Calculated properties

Task: estimate the hybrid DFT (HSE06) result for Hg(Mg) in MgO (magnesium oxide) (No. 225) (charge +2, spin 1, about Oh symmetry).
Answer: net spin magnetization summed over all Hg sites 0.39 electrons, net spin magnetization summed over all Mg sites -0.01 electrons and net spin magnetization summed over all O sites 1.62 electrons